Simulation summary

Compound, Symmetry, Case, measured, Theory, Remark, Result
Sc2TiO2S2, P6_3/mmc, -, -, r²SCAN, -, density 3.93 g/cm^3
LiMnCrO4, Imma, element: Li, -, r2SCAN+U, -, energy above hull after full Li removal 170 meV atom⁻¹
Cu5Cd2O8, Immm, -, -, r²SCAN, -, cell volume per atom 13.5 Å3/atom
LiRh(AsO4)F, P-1, -, -, r²SCAN, -, net magnetization 0.00 μ_B/atom
Hf3Ni2Be7, R-3m, -, -, r²SCAN, -, largest atomic magnetic moment 0.39 μB; magnetization 0.16 T; magnitude of the spin polarization at the Fermi level 20 %; energy change from FM to the most stable non-FM ordering 10 meV per magnetic atom
Ag2MnTe2, Ibam, -, -, r2SCAN+rVV10, -, largest atomic magnetic moment 3.98 μB; magnetization 0.00 T; magnitude of the spin polarization at the Fermi level 0.0 %; energy change from FM to the most stable non-FM ordering -266 meV per magnetic atom
Hf6P2N, C2/m, -, -, r²SCAN, -, formation enthalpy -1.18 eV per atom
Na2CrMoS4, P2/c, -, -, r²SCAN, -, largest atomic magnetic moment 2.74 μB; magnetization 0.00 T; energy change from FM to the most stable non-FM ordering -321.8 meV per magnetic atom
Mn2TlAsTe, P4mm, -, -, r²SCAN, -, formation enthalpy -0.42 eV per atom
CaMnPH, P4/nmm, -, -, r2SCAN+rVV10, -, density 3.39 g/cm^3; E_hull (compound itself excluded from the hull) -48 meV atom⁻¹; E_coh per atom 3.81 eV per atom
PrNiO3 perovskite, Pnma, -, -, r²SCAN, -, E_hull (compound itself excluded from the hull) -110 meV atom⁻¹
CaLaAu2Ge2, P-3m1, -, -, r²SCAN, -, computed E_g 0.00 eV
AgO2, R-3m, -, -, r²SCAN, -, computed E_g 0.00 eV
CsMgSb, P4/nmm, -, -, HSE, -, computed E_g 1.35 eV
KNa2VO4, Ama2, -, -, HSE, -, computed min. direct gap 5.50 eV
Zr2BS, P63/mmc, -, -, r²SCAN, -, density 5.65 g/cm^3; E_hull (compound itself excluded from the hull) -50 meV atom⁻¹; E_coh per atom 6.51 eV per atom; density of states at the Fermi level 0.40 per eV per atom
ordered CoAs0.5P2.5, C2/m, -, -, r²SCAN, -, density 4.90 g/cm^3; E_hull (compound itself excluded from the hull) 25 meV atom⁻¹; E_coh per atom 4.10 eV per atom; density of states at the Fermi level 0.01 per eV per atom
CrPt3, Pm-3n, -, -, GGA-PBE, -, formation enthalpy 0.05 eV per atom
LaPt3Be2, P6/mmm, -, -, GGA-PBEsol, -, formation enthalpy -0.95 eV per atom
tungsten carbide (WC), P6_3/mmc, -, "WC (P-6m2): density = 15.7 g/cm³ (pore-free), cohesive energy = 376 kcal/mol", r²SCAN, -, density 15.90 g/cm^3; E_coh per atom 7.73 eV per atom; density of states at the Fermi level 0.217 per eV per atom
Pa2Ru2Sn, I4/mmm, -, -, r²SCAN, -, net magnetization 0.00 μ_B/atom
NaTbO2, I4_1/amd, -, -, HSE, 4f levels left out, computed E_g 5.75 eV
Ta2CuBe3, R-3m, -, -, r²SCAN, -, largest atomic magnetic moment 0.16 μB; magnetization 0.08 T; magnitude of the spin polarization at the Fermi level 55 %; energy change from FM to the most stable non-FM ordering 3 meV per magnetic atom
Cs5Rb2Ni2F11, I4mm, -, -, r2SCAN+U, -, computed min. direct gap 5.07 eV
AlMoBr8, Cmcm, -, -, r2SCAN+U+rVV10, the magnetic order is undecided, net magnetization 0.00 μ_B/atom
Sc2PtSn, P21/m, -, -, r²SCAN, -, bulk modulus 103 GPa; G 49 GPa; Young's modulus 127 GPa
NiAlO2, R-3m, -, -, r2SCAN+U, the magnetic order is undecided, largest atomic magnetic moment 1.04 μB; magnetization 0.30 T; magnitude of the spin polarization at the Fermi level 100 %; energy change from FM to the most stable non-FM ordering -1.1 meV per magnetic atom
N2S5O6, P1, -, -, HSE, -, computed min. direct gap 2.99 eV
Li2RhCdIn, R-3m, -, -, "PBEsol, quasi-harmonic to first order", -, "α_L (directional mean, 300 K, PBEsol) 17.7 ppm/K; thermodynamic Gruneisen parameter γ_th from PBEsol at room temperature 1.52; axial thermal expansivity α_a at room temperature using the PBEsol functional 15.6 ppm/K; b-axis coefficient of thermal expansion α_b at room temperature calculated with PBEsol 15.6 ppm/K; PBEsol linear thermal expansion coefficient along the c axis at room temperature 21.7 ppm/K"
Gd3AgGa5, R32, -, -, r²SCAN, -, largest atomic magnetic moment 7.18 μB; magnetization 1.35 T; magnitude of the spin polarization at the Fermi level 8 %; energy change from FM to the most stable non-FM ordering 11 meV per magnetic atom
MnRhN, P4/mmm, -, -, r²SCAN, -, cell volume per atom 11.0 Å3/atom
Fe4F11, P1, -, -, r2SCAN+U, -, largest atomic magnetic moment 4.04 μB; magnetization 0.05 T; energy change from FM to the most stable non-FM ordering -100 meV per magnetic atom